Q: What does HISS give for a complex of an Au substitutional and a N substitutional in diamond cubic silicon (Fd3̄m, cubic) (M_tot = 2 μ_B at q = 0, M_tot = 1 μ_B at q = -1) (remark: the spin is unsure; from an extrapolated curve; such barriers missed their lab check, and real ones can be far lower)?
A: The classical barrier to electron trapping by the defect in charge state 0, from configuration-coordinate curves is 0.20 eV and the height of the crossing point above the initial-state minimum in the configuration coordinate diagram, hole capture at q = -1 is 0.73 eV.

Q: What does optB88-vdW//rev-vdW-DF2 give for the reaction Al(N(CH3)2)3* → Al(N(CH3)2)2* + N(CH3)2* on Al-terminated RuAl(100) precovered with 2.5 (Cp) per nm² (1.61 nm² cell) (remark: the same calculation in rev-vdW-DF2 missed its lab check on clean surfaces' barriers)?
A: The Ea from the adsorbed reactant is 0.85 eV.